Simulation summary

We ran HSE06 ΔSCF on r2SCAN+rVV10 geometries on a C atom (bonded to 3 H and Al; one of 2 alike) of intact adsorbed AlMe2(OiPr) on fully dehydroxylated α-quartz SiO2(0001) face with surface siloxane bridges (coverage 0.70 per nm²) (remark: its lab check passed, but had no case like this) and found that its core-level C 1s binding energy (from the vacuum level of the adsorbate-free surface, calibrated to one measured line) is 289.06 eV.